Calculated properties

monoclinic HfO2 (P21/c), Ru on Hf's site, net spin 1 μB at charge -3 and 0 μB at charge -4, in a metastable form at charge -3 by DFT-r2SCAN (remark: one charge is never the lowest (negative U); this method missed its lab check) → E(3-/4-) - E_VBM 3.86 eV, E_CBM - E(3-/4-) 0.72 eV